First-principles data

crystal	space group	case	method	remark	result
copper gallium oxide	P63/mmc, hexagonal	at the lattice parameters of CuInO2	rev-vdW-DF2	doubtful	density of states within about 0.2 eV of the Fermi level 0.114 states/eV per atom
Pb2SSe	C2/m, monoclinic	-	WC	doubtful	mean electron effective mass 0.12 electron masses
tin telluride	Fm-3m, cubic	at the lattice parameters of GeTe	WC	doubtful	density of states within about 0.2 eV of the Fermi level 0.114 states/eV per atom
Mo2SeTe3	P3m1	-2% uniaxial strain along [0001]	rVV10	-	computed smallest direct gap 0.717 eV